formula	space group	theory	total DOS at the Fermi energy calculated with SOC [per eV per atom]
MnCr₂VTe₆	R3	r2SCAN+rVV10	0.49
TiNbAu4	P4/mmm	r2SCAN	0.68
Hf2Pt9Ge	P4/mmm	r2SCAN	0.23
SrCaIr₂	Amm2	r2SCAN	0.46
CuAu₄Zn₂Sn	R-3m	r2SCAN	0.29
Fe₂CoSn	F-43m	r2SCAN	0.86
Sr2CaAu	Pnma	r2SCAN	0.88
La3RhSn	Amm2	r2SCAN	0.53